Simulation summary

compound, space group, case, method, remark, CBM depth below vacuum [eV]
SnSSe, "P2/m, #10", "freestanding sheet, 2 ML", TASK, -, 4.88
Zn3Hg2Se5(100) surface, "Imm2, #44", 6.2 Å thick, DFT-r2SCAN, -, 4.13
Cd3Hg2STe4, R3m, "(11-20) surface, 9.0 Å film", DFT-HSE06, -, 3.90
MgSiO3 post-perovskite, Cmcm, "(110) surface, 10.3 Å film", DFT-r2SCAN, -, 2.15
HgGeS(11-20) surface, "P3m1, #156", 7.1 Å thick, DFT-r2SCAN, -, 4.15
TiSrN2(100) surface, "P4/nmm, #129", 17.3 Å thick, DFT (LDA), -, 2.73
RhPoAt, "C2/m, #12", "freestanding sheet, 3 ML", r2SCAN+D3(BJ), -, 4.13
PdAsO4(110) surface, "I4_1md, #109", 9.2 Å thick, HSEsol, doubtful, 7.81
WCaBa2O6(010) surface, "C2/m, #12", 8.8 Å thick, DFT-HSE06, -, 2.51
Ga3In2P2Sb3(010) surface, "Cm, #8", 4.2 Å thick, DFT-PBEsol, -, 3.72
TaNa2RbSe4(100) surface, "I-42m, #121", 11.3 Å thick, DFT-r2SCAN, -, 3.75
MgRb2ClBr3(100) surface, "Immm, #71", 5.0 Å thick, r2SCAN+D3(BJ), -, 1.51
Ga2InP2Sb(010) surface, "Cm, #8", 6.2 Å thick, DFT-HSE06, -, 4.54
Sn2Pb3SeTe4(100) surface, "Imm2, #44", 8.9 Å thick, DFT-r2SCAN, -, 3.82
cubic CaZrF6, Fm-3m, "(001) surface, 4.3 Å film", HISS, -, 2.11
Na3BrI2(100) surface, "Immm, #71", 11.0 Å thick, rSCAN, -, 2.10
SnGe5S4Se8, -, freestanding sheet, DFT-HSE06, -, 5.42
GaInSTe, -, freestanding sheet, SOGGA, doubtful, 4.43
CaTl2Br4, C2/m, "(100) surface, 12.2 Å film", DFT-PBEsol, -, 2.93
Sn3S4Se2, "C2/m, #12", "freestanding sheet, 1L nanosheet", PBEsol+D3(BJ), -, 5.23
PtLaI, -, freestanding sheet, MGGAC, -, 4.11
AgYSrSSe2(110) surface, "Cmcm, #63", 3.9 Å thick, DFT-PBEsol, -, 3.60
Ga3InSe3S, -, "neutral point defect V_{Se} (next to 3 Ga) in a sheet, 48-atom supercell", PBEsol+D3(BJ), -, 4.51
Pt2La2SbP(11-20) surface, "P3m1, #156", 6.6 Å thick, SOGGA, -, 3.64
Al3InAs3Sb(11-20) surface, "R3m, #160", 10.4 Å thick, DFT-r2SCAN, -, 4.26
Na2ZrCl6, R-3, "sheet, 4 layers", HSEsol, -, 4.00
Pt3Se4Te2, -, "vanadium at the platinum position (next to 3 Se and 3 Te) in a sheet, site fraction 1/9", DFT-r2SCAN, doubtful, 4.80
SnGe(10-11) surface, "P6_3/mmc, #194", "d_slab = 10.9 Å, hydrogen termination", HSEsol, doubtful: this k-mesh is coarse for a metal, 3.65
AgAuK2O4(010) surface, "Amm2, #38", 6.4 Å thick, HSEsol, -, 3.47
BaCaC2O6, P21/m, "(010) surface, 5.2 Å film", DFT-r2SCAN, -, 1.68
ZrCu2S3(001) surface, "C2/m, #12", 6.4 Å thick, DFT-PBEsol, -, 4.16
B4P2AsSb, R3m, "(11-20) surface, 6.7 Å film", DFT (LDA), -, 4.98